Q: What does DFT (PBEsol) give for the (100) face of Co4CuNi8 [C2/m, no. 12] (7.7 Å film)?
A: The density of states within about 0.2 eV of the Fermi level is 1.318 states/eV per atom, the spin polarisation near the Fermi level is -74.20 % and the largest spin moment on one atom is 1.966 μB.

Task: estimate the hybrid DFT (HSE06) result for the (110) face of NbTiV [P4/nmm, no. 129] (6.7 Å film).
Answer: density of states within about 0.2 eV of the Fermi level 0.828 states/eV per atom

Task: estimate the rVV10 result for a freestanding sheet of Hf3S2SeTe3 [R3, no. 146] (4 layers).
Answer: density of states within about 0.2 eV of the Fermi level 0.213 states/eV per atom

Q: What does DFT (r2SCAN) give for the (001) face of Ga6HfTi5 [Immm, no. 71] (17.9 Å film)?
A: The density of states within about 0.2 eV of the Fermi level is 0.724 states/eV per atom.

Task: estimate the HSE12s result for the (100) face of P2ScTi2Zr [I4mm, no. 107] (3.7 Å film).
Answer: density of states within about 0.2 eV of the Fermi level 1.206 states/eV per atom

Q: What does HSE12 give for the (10-10) surface of Sc2HfB6 [P6/mmm] (9.4 Å film)?
A: The density of states within about 0.2 eV of the Fermi level is 0.192 states/eV per atom.

Q: What does DFT (r2SCAN) give for a freestanding sheet of Mn3RhTe8 [R-3m, no. 166] (1 layer)?
A: The density of states within about 0.2 eV of the Fermi level is 0.295 states/eV per atom and the largest spin moment on one atom is 3.530 μB.

Task: estimate the DFT (PBEsol) result for the (110) face of Au4NiZn3 [P4/mmm, no. 123] (6.6 Å film) (remark: doubtful).
Answer: density of states within about 0.2 eV of the Fermi level 0.558 states/eV per atom

Task: estimate the hybrid DFT (HSE06) result for the (001) face of CoY3 [Pnma, no. 62] (12.3 Å film).
Answer: density of states within about 0.2 eV of the Fermi level 0.911 states/eV per atom

Task: estimate the r2SCAN+SOC result for In3Pt2Y2 [C2/m, no. 12].
Answer: density of states within about 0.2 eV of the Fermi level 0.659 states/eV per atom

Task: estimate the HISS result for Ag2Al2Cu [R3m, no. 160].
Answer: density of states within about 0.2 eV of the Fermi level 0.253 states/eV per atom

Task: estimate the DFT (PBEsol) result for a slab model of the (110) surface of Al2Ca4N (about 8 Å thick (on the ordered crystal's own axes), with Ba for the outermost Ca).
Answer: density of states within about 0.2 eV of the Fermi level 0.506 states/eV per atom

Q: What does DFT (r2SCAN) give for BaCo2Si2 [I4/mmm, no. 139]?
A: The density of states within about 0.2 eV of the Fermi level is 0.322 states/eV per atom.

Q: What does DFT (LDA) give for the (110) surface of Ti4IrCu [P4/mmm] (8.5 Å film)?
A: The density of states within about 0.2 eV of the Fermi level is 1.133 states/eV per atom.

Q: What does rMS-RPBEl give for Cu2Ge [P4/nmm, no. 129]?
A: The density of states within about 0.2 eV of the Fermi level is 0.338 states/eV per atom.

Task: estimate the BEEF-vdW result for a slab model of the (10-10) surface of As2In2Mg (about 10 Å thick (on the ordered crystal's own axes), with Tl for the outermost In).
Answer: density of states within about 0.2 eV of the Fermi level 0.612 states/eV per atom

Task: estimate the hybrid DFT (HSE06) result for the (010) face of Mo3Nb2Ti [Amm2, no. 38] (4.6 Å film).
Answer: density of states within about 0.2 eV of the Fermi level 0.951 states/eV per atom

Task: estimate the optB88-vdW result for the (001) face of C3Hf2V [I4/mmm, no. 139] (13.3 Å film).
Answer: density of states within about 0.2 eV of the Fermi level 0.330 states/eV per atom

Task: estimate the hybrid DFT (HSE06) result for the (100) face of GePt8 [I4/mmm, no. 139] (12.4 Å film).
Answer: density of states within about 0.2 eV of the Fermi level 0.685 states/eV per atom

Task: estimate the mBEEF result for Ge2NpPd2 [I4/mmm, no. 139].
Answer: density of states within about 0.2 eV of the Fermi level 1.177 states/eV per atom, spin polarisation near the Fermi level 37.76 % and largest spin moment on one atom 3.847 μB

Task: estimate the DFT (PBEsol) result for the (11-20) face of CuRh3 [P-6m2, no. 187] (5.3 Å film).
Answer: density of states within about 0.2 eV of the Fermi level 1.777 states/eV per atom

Task: estimate the DFT (PBEsol) result for a (10-10) film of La3Bi2Se (about 12 Å thick (on the ordered crystal's own axes), with Mo for the outermost Bi).
Answer: density of states within about 0.2 eV of the Fermi level 0.814 states/eV per atom, spin polarisation near the Fermi level -10.78 % and largest spin moment on one atom 0.586 μB

Task: estimate the vdW-DF3-opt2 result for BPd6Y2 [R-3m, no. 166].
Answer: density of states within about 0.2 eV of the Fermi level 0.420 states/eV per atom

Task: estimate the hybrid DFT (HSE06) result for the (311) face of Cu3Au-type Ir3Ta (7.0 Å film).
Answer: density of states within about 0.2 eV of the Fermi level 0.620 states/eV per atom